Computed values

Compound	Space group	System	Theory	Computed electronic band gap [eV]	observed
rhombohedral indium(III) oxide (In₂O₃)	R-3	-	DD-r2SCANH	3.71	In2O3 (Ia-3): band gap 2.7 eV (300 K, indirect)
InMnP	P4/nmm	on the lattice of MgMnP	PBEsol+SOC	0.00	-
tetragonal ZnSc₂Hf₃	P4/mmm	-	HSE06	0.00	-
LiCaBr3	R3c	-	PBEsol	4.73	-
Au2CS3	P21/m	-	HISS	0.88	-
RbCuTe	P63/mmc	-	BEEF-vdW	0.50	-
orthorhombic NiPtCu₂	Pmmm	on the lattice of Ru2PtNi	PBEsol	0.00	-
monoclinic MgAsSe₂Br	C2/m	on the lattice of MgSbSe2Br	mTASK	1.65	-